DFT results

SnIr₈La₃ (R3m) / DFT (r2SCAN) / ε_1 at 633 nm -11 / dielectric loss factor ε″ at 633 nm wavelength 31
Ni₂Y₃Ge₂ (Immm) / DFT (r2SCAN) / ε_1 at 633 nm -3.2 / dielectric loss factor ε″ at 633 nm wavelength 14
ZnCuBa₂ (Amm2) / DFT (r2SCAN) / ε_1 at 633 nm -8.7 / dielectric loss factor ε″ at 633 nm wavelength 8.1
La2Pd2In (Cmmm) / DFT (r2SCAN) / ε_1 at 633 nm -1.1 / dielectric loss factor ε″ at 633 nm wavelength 14
Au5Ge2Sb2 (C2/m) / DFT (r2SCAN) / ε_1 at 633 nm -5.4 / dielectric loss factor ε″ at 633 nm wavelength 22
Al₅Ag₇Y (Imm2) / DFT (r2SCAN) / ε_1 at 633 nm -5.8 / dielectric loss factor ε″ at 633 nm wavelength 24
CoHfAs₂ (P4/nmm) / DFT (r2SCAN) / ε_1 at 633 nm -3.9 / dielectric loss factor ε″ at 633 nm wavelength 21
Al₂Au₃Ag₃ (P-62m) / DFT (r2SCAN) / ε_1 at 633 nm -12 / dielectric loss factor ε″ at 633 nm wavelength 22
GaPtDy (Pnma) / DFT (r2SCAN) / ε_1 at 633 nm -2.4 / dielectric loss factor ε″ at 633 nm wavelength 13
Pd₄Sc₃Y (P4/mmm) / DFT (r2SCAN) / ε_1 at 633 nm -5.7 / dielectric loss factor ε″ at 633 nm wavelength 6.5
Sc2Pd8Te (P4/mmm) / DFT (r2SCAN) / ε_1 at 633 nm 6.2 / dielectric loss factor ε″ at 633 nm wavelength 30
Ga₃Pt₄La₂Ca (P-4m2) / DFT (r2SCAN) / ε_1 at 633 nm -0.39 / dielectric loss factor ε″ at 633 nm wavelength 12
CaRuPF (P4/nmm) / DFT (r2SCAN) / ε_1 at 633 nm 13 / dielectric loss factor ε″ at 633 nm wavelength 11
MgZr6Zn (P4/mmm) / DFT (r2SCAN) / ε_1 at 633 nm -7.1 / dielectric loss factor ε″ at 633 nm wavelength 21
PtPdV₂ (P4/mmm) / DFT (r2SCAN) / ε_1 at 633 nm 5.7 / dielectric loss factor ε″ at 633 nm wavelength 32
LiTh2Ir4Si3 (P-4m2) / DFT (r2SCAN) / ε_1 at 633 nm 7.8 / dielectric loss factor ε″ at 633 nm wavelength 18
Zn₆RhY₂ (P-3m1) / DFT (r2SCAN) / ε_1 at 633 nm -5.7 / dielectric loss factor ε″ at 633 nm wavelength 20
Ag₈MgCa₃ (R3m) / DFT (r2SCAN) / ε_1 at 633 nm -13 / dielectric loss factor ε″ at 633 nm wavelength 5.2
CaPtZn (Cmcm) / DFT (r2SCAN) / ε_1 at 633 nm -8.0 / dielectric loss factor ε″ at 633 nm wavelength 9.9
C14 Mg₂Tm / DFT (r2SCAN) / ε_1 at 633 nm -4.1 / dielectric loss factor ε″ at 633 nm wavelength 8.5
AlCuBa (P4/nmm) / r2SCAN+rVV10 / ε_1 at 633 nm -6.2 / dielectric loss factor ε″ at 633 nm wavelength 9.6
Cu₂MgLaGe₂ (P-3m1) / DFT (r2SCAN) / ε_1 at 633 nm 3.8 / dielectric loss factor ε″ at 633 nm wavelength 15
Cu₂PtSc₂ (Immm) / DFT (r2SCAN) / ε_1 at 633 nm -3.6 / dielectric loss factor ε″ at 633 nm wavelength 16
Zr₄GeP (P4/mcc) / DFT (r2SCAN) / ε_1 at 633 nm 0.75 / dielectric loss factor ε″ at 633 nm wavelength 20
ZrAl8C7 (R-3m) / DFT (r2SCAN) / ε_1 at 633 nm 10 / dielectric loss factor ε″ at 633 nm wavelength 4.4
AlGa₂Ti₄Ge₅ (I-4m2) / DFT (r2SCAN) / ε_1 at 633 nm 9.9 / dielectric loss factor ε″ at 633 nm wavelength 24
Ag₅YCa₄ (P4/mmm) / DFT (r2SCAN) / ε_1 at 633 nm -6.9 / dielectric loss factor ε″ at 633 nm wavelength 8.4
TiZr₃Sb₂P₂ (P3m1) / DFT (r2SCAN) / ε_1 at 633 nm 5.1 / dielectric loss factor ε″ at 633 nm wavelength 17
GaNi₆Hf₂ (P-3m1) / DFT (r2SCAN) / ε_1 at 633 nm -4.3 / dielectric loss factor ε″ at 633 nm wavelength 24
SnIn₄ZrMg₂ (I4/mmm) / DFT (r2SCAN) / ε_1 at 633 nm -15 / dielectric loss factor ε″ at 633 nm wavelength 38
Pt₅Pd₂P₂ (P-1) / DFT (r2SCAN) / ε_1 at 633 nm -3.3 / dielectric loss factor ε″ at 633 nm wavelength 22
ZnRhTb (Pnma) / DFT (r2SCAN) / ε_1 at 633 nm -0.88 / dielectric loss factor ε″ at 633 nm wavelength 23